First-principles data

C10H8Br2CdN2 [C2/c] was studied in r²SCAN+rVV10, where its distance to the next valence band equals 0.02 eV. Within DFT-r2SCAN, NaC4N3 [P-1] is found to have a distance to the next valence band of 0.00 eV. Within r²SCAN+rVV10, Ba4BiTe2Br [I4/mmm] is found to have a distance to the next valence band of 0.00 eV. Zr2FeNiSb2 [R3m] was studied in DFT-r2SCAN, where its distance to the next valence band equals 0.41 eV. ordered Rb0.5Na0.5BH4 [P3m1] was studied in DFT-r2SCAN, where its distance to the next valence band equals 0.00 eV. β-Cu2HgI4 [I-42m] was studied in r²SCAN+rVV10, where its distance to the next valence band equals 0.00 eV. Within r²SCAN+rVV10, Cs2LiCaBr5 [Cmc21] is found to have a distance to the next valence band of 0.00 eV. Within r²SCAN+rVV10, Rb3Ca2Cl7 [I4/mmm] is found to have a distance to the next valence band of 0.00 eV.